Calculated properties

Task: estimate the RPBE result for a Ge adatom on Zr(0001) (remark: the same calculation in r2SCAN+rVV10 missed its lab check on barriers; the program warned about an electronic state; the slab's magnetism may be an artefact).
Answer: activation energy for adatom hopping along the easiest direction 0.098 eV

Task: estimate the DFT (PBEsol) result for a B adatom on Pd(111) (remark: the same calculation in r2SCAN+rVV10 missed its lab check on barriers).
Answer: activation energy for adatom hopping along the easiest direction 0.393 eV

Task: estimate the r2SCAN+rVV10 result for a single tungsten adatom on Mo(110) whose surface layer is a quarter Ti (remark: not checked against measurements; the added element's arrangement is assumed).
Answer: activation energy for adatom hopping along the easiest direction 1.349 eV

Task: estimate the r2SCAN+rVV10 result for an isolated Zn adatom on clean β-Mo₂N(001) (remark: this method missed its lab check on barriers; the slab's magnetism may be an artefact).
Answer: activation energy for adatom hopping along the easiest direction 0.866 eV and hopping diffusion barrier along the second easiest direction 0.904 eV

Q: What does DFT (PBEsol) give for an isolated Al adatom on Rh(111) under 3% biaxial compressive strain (remark: not checked against measurements)?
A: The activation energy for adatom hopping along the easiest direction is 0.157 eV.

Q: What does r2SCAN+rVV10 give for an isolated V adatom on the bare AlN(101̄0) surface (remark: this method missed its lab check on barriers; the search for paths was incomplete; a saddle lies slightly off the traced path; assumes that the spin changes freely along the path)?
A: The activation energy for adatom hopping along the easiest direction is 0.642 eV and the hopping diffusion barrier along the second easiest direction is 1.827 eV.

Q: What does r2SCAN+rVV10 give for a Ta adatom on Fe(100) (remark: this method missed its lab check on barriers)?
A: The activation energy for adatom hopping along the easiest direction is 0.616 eV and the energy barrier for the exchange mechanism with a surface atom is 0.782 eV.

Q: What does DFT (PBEsol) give for an Os adatom on Ir(111) (remark: the same calculation in r2SCAN+rVV10 missed its lab check on barriers; functionals disagree on its spin)?
A: The activation energy for adatom hopping along the easiest direction is 0.580 eV.

Task: estimate the DFT (PBEsol) result for a single Au atom adsorbed on the W(110) surface at a biaxial tensile strain of 3% (remark: not checked against measurements).
Answer: activation energy for adatom hopping along the easiest direction 0.270 eV

Task: estimate the r2SCAN+rVV10 result for a single Ti atom adsorbed on the Co(0001) surface at a biaxial tensile strain of 3% (remark: not checked against measurements).
Answer: activation energy for adatom hopping along the easiest direction 0.151 eV

Task: estimate the r2SCAN+rVV10 result for a single Sn adatom on 1L-WS₂ (remark: this method missed its lab check on barriers; a lower route may have been missed).
Answer: activation energy for adatom hopping along the easiest direction 0.368 eV

Task: estimate the r2SCAN+rVV10 result for a single Ru adatom on Pt(111) under 3% of biaxial compression (remark: not checked against measurements).
Answer: activation energy for adatom hopping along the easiest direction 0.143 eV